{"compound": "rhombohedral Sn3S", "space_group": "#167", "method": "PBEsol", "formation energy per atom [eV per atom]": -0.06}
{"compound": "tetragonal Ti3Mo", "space_group": "#129", "method": "HSE06", "V/N [Å^3/atom]": 16.7}
{"compound": "monoclinic Lu2Te3", "space_group": "#11", "method": "HSE06", "avg. distance from Te to its 3 NNs [Å]": 3.008}
{"compound": "triclinic NaCuHgGeSSe3", "space_group": "#1", "method": "HSE06", "V/N [Å^3/atom]": 25.1}
{"compound": "trigonal Fe2Si", "space_group": "#164", "system": "+1% (0001) biaxial strain", "method": "SevenNet-l3i5 (machine-learned potential)", "V/N [Å^3/atom]": 10.9}
{"compound": "RbBa2TaO5", "space_group": "Immm", "system": "+1.6% biaxial strain in the (010) plane", "method": "evGW0@PBEsol", "theoretical minimum direct band gap [eV]": 4.741}
{"compound": "Lu2Zr2O7", "space_group": "C2/m", "method": "PET-MAD-S 1.6 (machine-learned potential)", "remark": "without LO-TO splitting", "ω_max(Γ) [cm^-1]": 849}
{"compound": "tetragonal NaIn2ClBr2", "space_group": "#139", "method": "r2SCAN", "theoretical minimum direct band gap [eV]": 2.036}
{"compound": "tetragonal MgIn2Se4", "space_group": "#97", "method": "GW (G0W0@r2SCAN)", "theoretical minimum direct band gap [eV]": 0.900}
{"compound": "cubic InN", "system": "under uniaxial strain of +2.4% in the [111] direction", "method": "HSE06", "theoretical minimum direct band gap [eV]": 0.379, "measured": "unstrained InN (zincblende, F-43m): band gap = 0.61 eV (direct)"}
{"compound": "orthorhombic BaMgSe2", "space_group": "#63", "method": "r2SCAN", "formation energy per atom [eV per atom]": -1.91}
{"compound": "Ag3In", "space_group": "P63/mmc", "method": "MS-PBEl", "remark": "doubtful: it includes the strain energy of another functional's geometry", "formation energy per atom [eV per atom]": -0.08}